DFT results

Formula  Symmetry  Case  Functional  Remark  Result
TiSi  Cmcm  (010) surface, 9.3 Å film  HSE12s  -  density of states within about 0.2 eV of the Fermi energy 0.549 states/eV per atom
TiAl  Pmma  -  r2SCAN meta-GGA  -  density of states within about 0.2 eV of the Fermi energy 0.993 states/eV per atom
Gd2B3C2  Cmmm  (010)-oriented surface, 20.5 Å film  DFT (PBEsol)  -  density of states within about 0.2 eV of the Fermi energy 0.364 states/eV per atom; near-E_F spin polarization -17.50 %; largest on-site spin moment 6.939 Bohr magnetons
RuNi4Al5  P4/m  (110)-oriented surface, 13.6 Å film  DFT-LDA  -  density of states within about 0.2 eV of the Fermi energy 0.450 states/eV per atom
La2IrPd  Fm-3m  (110)-oriented surface, 10.1 Å film  rev-vdW-DF2  doubtful  density of states within about 0.2 eV of the Fermi energy 0.614 states/eV per atom
VCr4Al  -  (101)-oriented film, about 8 Å thick, with Fe for the outermost Cr  r2SCAN meta-GGA  doubtful  density of states within about 0.2 eV of the Fermi energy 0.559 states/eV per atom; near-E_F spin polarization 3.26 %; largest on-site spin moment 3.001 Bohr magnetons
MnIr3Al2  P-3m1  -  HSE06 hybrid DFT  -  density of states within about 0.2 eV of the Fermi energy 0.186 states/eV per atom; near-E_F spin polarization 42.18 %; largest on-site spin moment 4.096 Bohr magnetons
BaPtBi3  Pmn21  -  vdW-DF3-opt2  -  density of states within about 0.2 eV of the Fermi energy 0.478 states/eV per atom
Ca3Ag2Zn  Cmmm  (100)-oriented surface, 10.2 Å film  r2SCAN meta-GGA  doubtful  density of states within about 0.2 eV of the Fermi energy 0.785 states/eV per atom
InGeGaTe3  P3m1  -  r2SCAN meta-GGA  -  density of states within about 0.2 eV of the Fermi energy 0.393 states/eV per atom
Ba8Ca  I4/mmm  -  r2SCAN meta-GGA  -  density of states within about 0.2 eV of the Fermi energy 1.483 states/eV per atom
Ir3CuAl4  P4/mmm  (110)-oriented surface, 10.5 Å film  HSE06 hybrid DFT  doubtful  density of states within about 0.2 eV of the Fermi energy 0.278 states/eV per atom